A Zn atom (bonded to 5 O at 1.96 to 2.44 Å) in amorphous InGaZnO4 (defect-free, quenched sample 3) was studied in LAK on r2SCAN geometries (remark: such values missed their lab check; a learned potential made the glass; the sign means little, as η is near 1), where its C_Q(⁶⁷Zn) equals -26.3 MHz.
Within LAK on r2SCAN geometries, a Zn atom (bonded to 4 O; 3.35 Å from the defect) at an O vacancy (charge +2; the missing O was bonded to 3 In; nearest metals In at 2.3 Å, In at 2.5 Å, In at 3.0 Å, In at 3.2 Å and In at 3.3 Å) in amorphous In-Ga-Zn-O (In:Ga:Zn = 5:1:6) (remark: such values missed their lab check; a learned potential made the glass; includes a lasting rearrangement of the glass) is found to have a C_Q(⁶⁷Zn) of 20.3 MHz.